DFT results

Formula & Case & Functional & Remark & Result \\
\hline
OH-covered amorphous SiO$_{2}$ (4.1 nm⁻²) & etch step (*O)2SiF2 + HCl(g) + H2O(g) → (*O)SiClF2 + *OH + H2O(g) (HCl breaking the Si-O back bond, with H2O as the proton's relay; once the site has reacted with 1 HF), at a site where one Si atom starts bonded to F at 1.57, F at 1.58, O at 1.59, O at 1.61 Å, 1.45 nm² cell & r2SCAN+rVV10 & not checked against measurements; a proton is already shared or passed in the adsorbed state; one patch of a glass that a learned potential made; one site of one small amorphous model; the surface is metastable, as it has a lower form & E$_{coads}$ of both molecules before reaction (negative if bound) -1.24 eV \\
Si$_{3}$N$_{4}$ (amorphous, surface NH$_{2}$: 4.3 nm⁻², surface NH: 4.3 nm⁻²) & etch step (*N)3Si(NH2) + HF(g) + NH3(g) → (*N)3SiF + NH3(g) + NH3(g) (HF replacing NH2, with NH3 as the proton's relay), at the Si that starts bonded to N at 1.73, N at 1.73, N at 1.79 and N at 1.79 Å, whose 1.73 Å bond breaks, 1.16 nm² cell & HSE06-D3(BJ)//r2SCAN+rVV10 & not checked against measurements; a proton is already shared or passed in the adsorbed state; one patch of a glass that a learned potential made; one site of one small amorphous model; the surface is metastable, as it has a lower form & E$_{coads}$ (both molecules before reaction, negative when bound) -1.47 eV \\